Calculated properties

| Compound | Symmetry | Method | Result |
|---|---|---|---|
| Y7Zr | Fm-3m | DFT (r2SCAN) | magnetic moment per atom 0.00 μB per atom |
| Hf2Ni3PdAl2 | P-4m2 | DFT (r2SCAN) | reflectance at 450 nm 41 %; reflectance at 550 nm 40 %; reflectance at 633 nm 36 %; reflectance at 650 nm 37 % |